Simulation summary

Compound, Case, Functional, Energy gap E(S = 1) − E(S = 2) [kJ mol⁻¹], Energy gap E(S = 0) − E(S = 2) [kJ mol⁻¹]
gaseous Fe(C8H15N2O)2 (C8H15N2O has SMILES CC([O-])=C(C)N=NC(C)(C)C), "of the crystal in space group P21, Z = 6 (primitive cell)", r2SCAN on an unrelaxed geometry taken from a crystal, 84, 154